First-principles data

Formula  System  Functional  Remark  Result
polar Pca2₁ phase of Hf0.5Zr0.5O2 with 3.12 cat.% Sr and compensating vacancies on 1.56% of O sites  clamped to the polar phase's (111) plane at 0% biaxial strain, in its own lowest orientation, one quasi-random Zr16Hf15SrO63 cell  r²SCAN+rVV10  -  effective CN of Sr 6.3; average bond length of Sr 2.441 angstrom; effective CN of Hf 6.7; average bond length of Hf 2.129 angstrom; effective CN of Zr 6.6; average bond length of Zr 2.143 angstrom
perovskite BaTiO3 with 1 Sr for Ba and 1 Zr for Ti in 8 formula units  one quasi-random cell, stress-free, space group R3m  r²SCAN+rVV10  not checked against measurements  effective coordination number (ECN) of strontium 11.4; max. Sr displacement from ideal site 0.18 angstrom; average Ti bond length 1.944 angstrom; min. Ti bond length 1.862 angstrom; effective coordination number (ECN) of titanium 5.1; max. Ti displacement from ideal site 0.20 angstrom
strontium-doped monoclinic HfO2, S.G. P21/c, 3.12% cation-site doping, O-site vacancies 1.56% compensating and 3.12% uncompensated  stress-free, one quasi-random Hf31SrO61 cell  r²SCAN+rVV10  -  effective CN of Sr 5.1; average bond length of Sr 2.444 angstrom; effective CN of Hf 6.4; average bond length of Hf 2.121 angstrom; effective CN of O 3.4; average bond length of O 2.124 angstrom